DFT results

Formula; Theory; Remark; dTS(ad–Mo), shortest, lowest-barrier hop [Å]; Elevation above the unadsorbed surface's outermost atom at the activated state of the easiest hop [Å]; Bader charge at the transition state of the lowest-barrier hop [e]; Absolute value of the Hirshfeld-projected spin moment on the adatom, easiest-hop TS [Bohr magnetons]
single Co adatom on Mo(110) with Ta in a quarter of its top layer; r²SCAN+rVV10; "functionals disagree on its spin; the added element's arrangement is assumed"; 2.38; 1.94; -0.20; 2.00